Formula & System & Method & Remark & Result \\
\hline
charge-compensated wurtzite AlN with 4.17% of the cation sites and 4.17% of the N sites vacant & no applied stress or strain, modeled with an Al46N46 cell & HSE06 & the same calculation in r2SCAN+rVV10 missed its lab check & k_t² 7.9 % \\
Al(CH3CH(CH2)CH3)2* + IrCl(CO)3* → Al(CH3CH(CH2)CH3)2Cl* + Ir(CO)3* on the Al/Ir-terminated IrAl(110) surface & - & optB88-vdW//rev-vdW-DF2 & this method puts whole depositions too far uphill; an adsorbate has partly split & ΔE_rxn (species adsorbed separately) -0.71 eV \\